Simulation summary

- AuIn2AgSn (Amm2): DFT (PBE) (remark: doubtful: it includes the strain energy of another functional's geometry) energy of mixing from AuIn2Sn2 and AuIn2Ag2 in the Fmm2 structure 22.87 meV/atom